Computed values

| Crystal | Space group | System | Functional | Remark | Result |
|---|---|---|---|---|---|
| TaNbN2 | Amm2 | +1% uniaxial strain along [100] | PBEsol | - | density of states within about 0.4 eV of the Fermi level 0.180 states/eV per atom |
| Sn3Si4Ge7 | R3m, No. 160 | +1.6% biaxial strain in the (0001) plane, other dimensions held | PET-MAD-S 1.6 (machine-learned potential) | - | energy relative to the unstrained cell 5.804 meV/atom; mean in-plane stress, positive in tension 2.305 GPa |
| Mn2FeNi | P4/mmm, No. 123 | -2.25% uniaxial strain along [110] | r2SCAN | - | density of states within about 0.2 eV of the Fermi level 0.406 states/eV per atom; spin polarisation near the Fermi level 14.48 %; largest spin moment on one atom 3.740 μB |
| SnGe7 | R3 | +1.2% biaxial strain in the (0001) plane | PET-MAD-S 1.6 (machine-learned potential) | - | energy relative to the unstrained cell 1.648 meV/atom; mean in-plane stress, positive in tension 0.989 GPa |
| ordered MoS1.5Se0.5 | - | atomically thin sheet, -1.5% uniaxial strain along a shortest lattice vector | r2SCAN | - | mean electron effective mass 0.48 electron masses |
| Bi2Sb2S3Te3 | Cm | +1% biaxial strain in the (010) plane | LDA | - | mean electron effective mass 0.17 electron masses |
| Zn8SnSiGe2 | I4/mmm, No. 139 | - | LDA | - | density 6.513 g/cm³; mean distance to the nearest neighbour 2.501 Å; lattice constant a 6.104 Å; lattice constant c 11.15 Å; mean distance from the Zn site to its 10 nearest neighbours 2.809 Å |
| Ti3MoSi3Ge | Pm | +3% biaxial strain in the (001) plane, other dimensions held | PET-MAD-S 1.6 (machine-learned potential) | - | energy relative to the unstrained cell 27.74 meV/atom; mean in-plane stress, positive in tension 9.407 GPa |
| Co2NiSn6 | P-3m1, No. 164 | - | PBEsol | - | density of states within about 0.2 eV of the Fermi level 0.365 states/eV per atom |
| HfSn3Se8 | P-3m1 | -2.4% biaxial strain in the (0001) plane | HSE06@PBE | doubtful: the step to a band edge, which was taken from another method's bands, may not hold here | calculated band gap 0.57 eV |
| Ta2V3C5 | P-6m2, No. 187 | - | SevenNet-l3i5 (machine-learned potential) | without LO-TO splitting | highest zone-center phonon frequency 785 cm⁻¹ |
| Cd2Hg2SeSTe2 | Pmm2 | -2.25% biaxial strain in the (010) plane, other dimensions held | PET-MAD-S 1.6 (machine-learned potential) | - | energy relative to the unstrained cell 10.55 meV/atom; mean in-plane stress, positive in tension -2.495 GPa |
| ordered Mg0.5Zn0.5Se | P3m1, No. 156 | - | PBE | - | lattice constant a 4.148 Å; lattice constant c 6.789 Å; density 4.065 g/cm³; mean distance to the nearest neighbour 2.513 Å |
| K2NaFeF6 | Fm-3m, No. 225 | - | PBE | without LO-TO splitting | highest zone-center phonon frequency 508 cm⁻¹ |
| MgGeN2 | I-42d, No. 122 | - | PBEsol | - | hole mass (harmonic mean over directions) 0.535 m_e; shear modulus (Hill average) 79.41 GPa; Young's modulus (Hill average) 203.9 GPa; energy relative to the Pna21 structure 24.09 meV/atom; Poisson's ratio (Hill average) 0.284 |
| Cd3Ga2SnO8 | Cm, No. 8 | - | PBE+D3(BJ) | - | mean electron effective mass 0.16 electron masses |